Computed values

CrV3B2 [#42] by DFT-r2SCAN -> volume 10.1 Å³ per atom
InTl2Sc6S3 [#12] by MACE-MPA-0 (machine-learned potential) -> lowest optical phonon at the zone centre (negative if imaginary) 57.19 cm⁻¹
Ni2Mo [#63] by DFT-r2SCAN -> density 9.829 g/cm³, mean distance to the nearest neighbour 2.517 Å, lattice constant a 7.680 Å, lattice constant b 4.484 Å, lattice constant c 4.186 Å, mean distance from the Ni site to its 12 nearest neighbours 2.564 Å
AgYSe2 [#12], biaxial ε_∥ = +0.5%, (010) plane by DFT-r2SCAN -> longest distance from Y to its first shell of neighbours 2.897 Å, strain normal to the (010) plane -0.313 %
NaYOsH6 [F-43m], at 8 GPa by DFT-r2SCAN (remark: without LO-TO splitting) -> top optical phonon 2045 cm⁻¹
PtPd2Hf [#123] by DFT-r2SCAN -> density 15.34 g/cm³, mean distance to the nearest neighbour 2.807 Å, mean distance from Pd to its 12 nearest neighbours 2.821 Å, mean distance from Pt to its 12 nearest neighbours 2.821 Å
In2GaAsBi2 [#44] by DFT (LDA) -> density of states within about 0.2 eV of the Fermi level 0.118 states/eV per atom
Al2ZnSc3 [#123] by HSEsol (remark: without LO-TO splitting) -> top optical phonon 294 cm⁻¹
PbP [#160] by DFT-HSE06 -> density of states within about 0.2 eV of the Fermi level 0.150 states/eV per atom
ZnAu2Pt [#119] by DFT (LDA) -> density of states within about 0.2 eV of the Fermi level 0.251 states/eV per atom, mean Fermi velocity 10.30 10⁵ m/s
Pb3GeSn2 [#156] by PET-OMat-S (machine-learned potential) (remark: without LO-TO splitting) -> top optical phonon 183 cm⁻¹
Sn2AlMgBa [#119] by HISS -> theoretical band gap 0.00 eV
Pd2LiCd5 [Cmmm] by PET-OMat-S (machine-learned potential) -> shear modulus (Hill average) 20.84 GPa, Young's modulus (Hill average) 57.15 GPa, Poisson's ratio (Hill average) 0.371, longitudinal speed of sound in a polycrystal 3.420 km/s, transverse speed of sound in a polycrystal 1.547 km/s, elastic Debye temperature 195.9 K
SrInS2Cl [C2/m], on the lattice of SrBiS2Cl by DD-r2SCANH -> theoretical band gap 3.01 eV
NiRu2 [#139] by r2SCAN+rVV10 -> energy of formation 0.16 eV per atom
Ba2RbSbO [#123] by MGGAC -> hole mass (harmonic mean over directions) 0.332 m_e
Ta3Pd2 [I4/mmm], +2% biaxial strain in the (001) plane by r2SCAN+SOC (remark: doubtful) -> energy relative to the unstrained cell 11.09 meV/atom
Nb2W3Mo4 [P-3m1], +1% biaxial strain in the (0001) plane by HLE17 -> density of states within about 0.2 eV of the Fermi level 0.589 states/eV per atom
Al4Cu3Ag [#65] by r2SCAN+SOC -> energy of formation -0.11 eV per atom
Al2SrP2 [#194] by DFT-r2SCAN -> hole mass (harmonic mean over directions) 0.222 m_e, shear modulus (Hill average) 49.49 GPa, Young's modulus (Hill average) 120.0 GPa, elastic constant C11 138.8 GPa, elastic constant C12 36.71 GPa
NiAs-type BaO [P63/mmc], -3% biaxial strain in the (11-20) plane by DFT-HSE06 -> strain normal to the (11-20) plane 2.901 %
InAl3PAsSb2 [#38] by PET-OMAD-S (machine-learned potential) -> energy of formation -0.22 eV per atom
CdRb2F2I2 [#139], biaxial ε_∥ = -0.5%, (001) plane by PBEsol+D3(BJ) -> volume 25.9 Å³ per atom
BaLi2P2 [#139] by PET-OMAD-S (machine-learned potential) -> lowest optical phonon at the zone centre (negative if imaginary) 107.0 cm⁻¹
Al2CO [#122] by DFT-r2SCAN -> mean electron mass 0.38 electron masses
CdBaOSe [#186], under biaxial strain of +1.5% in the (0001) plane, other dimensions fixed by DFT-PBEsol -> energy relative to the unstrained cell 4.313 meV/atom, mean in-plane stress, positive in tension 1.917 GPa
ScGe2 [#63], biaxial ε_∥ = +2%, (001) plane by PET-OMat-S (machine-learned potential) -> volume 19.2 Å³ per atom
RhLiNa2Cl6 [#146], ε_[0001] = +0.8%, uniaxial by vdW-DF -> theoretical band gap 1.75 eV
OsFrF6 [#166], biaxial ε_∥ = +1%, (10-10) plane by DFT-PBEsol -> net moment 0.38 μB per atom
Pb2Na2S3 [#12] by DFT-PBEsol -> lowest optical phonon at the zone centre (negative if imaginary) 44.99 cm⁻¹
In3Cr2NbHf6 [#65] by vdW-DF-C09 (remark: doubtful: it includes the strain energy of another functional's geometry) -> energy of formation -0.07 eV per atom
Sn2RhRuBa2 [#115], lattice fixed to that of Ba2RuRhGe2 by DFT-HSE06 (remark: doubtful: it relaxed to a cell whose proportions differ from the given one's by over 8%; without LO-TO splitting) -> top optical phonon 252 cm⁻¹